Calculated properties

zirconium disilicide (ZrSi$_2$) in #63, $\mathrm{Ti_{Si}}$, 4c Si position, closest atom Si at 2.60 Å; RPBE (remark: not checked against measurements; it's magnetic in only some functionals); ΔE$_f$ relative to the most stable Ti site (Zr-rich limit set by E$_f$ = 0 for a native defect): 0.75 eV; ΔE$_f$ relative to the most stable Ti site (Si-rich limit set by E$_f$ = 0 for a native defect): 4.78 eV; formation energy relative to the most stable Ti site, at the midpoint of the chemical potential range: 2.57 eV
dinickel silicide (Ni$_2$Si) in #62, $\mathrm{Ti_{Ni}}$, Ni 4c site with nearest-neighbor Si at 2.29 Å; RPBE (remark: not checked against measurements); ΔE$_f$ relative to the most stable Ti site (Ni-rich limit set by E$_f$ = 0 for a native defect): 1.64 eV; ΔE$_f$ relative to the most stable Ti site (Si-rich limit set by E$_f$ = 0 for a native defect): 0.48 eV; formation energy relative to the most stable Ti site, at the midpoint of the chemical potential range: 0.48 eV
platinum silicide (PtSi) in #62, $\mathrm{Ti_{Pt}}$; GGA-PBEsol (remark: not checked against measurements; the crystal distorts easily, so it may depend on the cell); ΔE$_f$ relative to the most stable Ti site (Pt-rich limit set by E$_f$ = 0 for a native defect): 0.00 eV; ΔE$_f$ relative to the most stable Ti site (Si-rich limit set by E$_f$ = 0 for a native defect): 0.00 eV; formation energy relative to the most stable Ti site, at the midpoint of the chemical potential range: 0.00 eV
cobalt disilicide (CoSi$_2$) in #225, off-center substitutional Ti at the Co site; r²SCAN (remark: not checked against measurements); ΔE$_f$ relative to the most stable Ti site (Co-rich limit set by E$_f$ = 0 for a native defect): 2.70 eV; ΔE$_f$ relative to the most stable Ti site (Si-rich limit set by E$_f$ = 0 for a native defect): 1.76 eV; formation energy relative to the most stable Ti site, at the midpoint of the chemical potential range: 2.23 eV
ruthenium aluminide (RuAl) in #221, $\mathrm{Ti_{Ru}}$; GGA-PBEsol (remark: not checked against measurements); ΔE$_f$ relative to the most stable Ti site (Ru-rich limit set by E$_f$ = 0 for a native defect): 2.82 eV; ΔE$_f$ relative to the most stable Ti site (Al-rich limit set by E$_f$ = 0 for a native defect): 0.54 eV; formation energy relative to the most stable Ti site, at the midpoint of the chemical potential range: 1.68 eV
NiSi2 in Fm-3m, Ti on Ni's site; GGA-PBEsol (remark: not checked against measurements; the real crystal may never be dilute in its defects); ΔE$_f$ relative to the most stable Ti site (Ni-rich limit set by E$_f$ = 0 for a native defect): 1.77 eV; ΔE$_f$ relative to the most stable Ti site (Si-rich limit set by E$_f$ = 0 for a native defect): 0.35 eV; formation energy relative to the most stable Ti site, at the midpoint of the chemical potential range: 1.06 eV